Simulation summary

With HSE06 on r2SCAN geometries, we obtain for an O atom (bonded to 1 In, 1 Ga and 1 Zn; 2.96 Å from the defect) at an O vacancy holding one H (charge -1; as H on metal; the missing O was bonded to 2 Ga and 1 Zn; nearest metals Zn at 1.5 Å, Ga at 1.7 Å, Ga at 2.1 Å, In at 3.3 Å and In at 3.8 Å) in amorphous InGaZnO$_4$ with a low mass density of 5.24 g cm⁻³ (remark: such values missed their lab check; a learned potential made the glass; metals trap two of the electrons, and in HSE06 such forms are almost never as stable as charge +1) a ¹⁷O quadrupolar coupling constant C_Q of 5.43 MHz.